Simulation summary

Calculations on Nb-site Ag in M-fergusonite LuNbO₄ (1 out of 4) with HSE06 hybrid DFT yield a ΔE_sub of 14.24 eV. With N12-SX, we obtain for the RbNbCl₆(112̄0) surface (R3̄) (t_film = 4.7 Å) a calculated minimum direct band gap of 3.743 eV.